{"compound": "Sn0.619Cr0.381Se2", "space_group": "No. 164", "system": "statistically disordered mixed crystal", "method": "r2SCAN+rVV10", "average Sn–Se bond length [angstrom]": 2.70, "average Cr–Se bond length [angstrom]": 2.54}
{"compound": "Ti0.75Hf0.25B2", "space_group": "No. 191", "system": "statistically disordered mixed crystal", "method": "DFT (r2SCAN)", "average Ti–B bond length [angstrom]": 2.41, "average Hf–B bond length [angstrom]": 2.44}
{"compound": "In1.75Ga5.25Te10", "space_group": "R32", "system": "random alloy", "method": "r2SCAN+rVV10", "average In–Ga bond length [angstrom]": 2.61, "average In–Te bond length [angstrom]": 2.81, "average Ga–Ga nearest-neighbor distance [angstrom]": 2.49, "average Ga–Te bond length [angstrom]": 2.65}
{"compound": "CuAl0.5Rh0.5O2", "space_group": "No. 166", "system": "statistically disordered mixed crystal", "method": "DFT (r2SCAN)", "average Al–O bond length [angstrom]": 1.92, "average Rh–O bond length [angstrom]": 2.04}